First-principles data

We ran PBEsol on a two-dimensional crystal of ScGeInTe4 and found that its average nearest-neighbour interatomic distance is 2.829 angstrom, its geometric thickness (center to center of the outermost atoms) is 11.01 angstrom, its a is 4.038 angstrom and its ⟨d⟩ from the In site to its 6 NNs is 2.999 angstrom.